DFT results

Ti-Cu-Ga compound TiCuGa₂ (P4/mmm); GGA-PBEsol; density of states within about 0.2 eV of the Fermi energy 0.409 states/eV per atom; Fermi velocity averaged over the Fermi surface 4.891 10⁵ m/s; polycrystalline shear modulus in the Voigt-Reuss-Hill approximation 75.57 GPa; Hill-averaged Young's modulus 190.3 GPa; elastic stiffness c11 214.2 GPa; elastic stiffness c12 87.12 GPa
tantalum nickel silicide TaNi₂Si₃ (P4̄m2); RPA@r2SCAN; ΔEf -0.24 eV/atom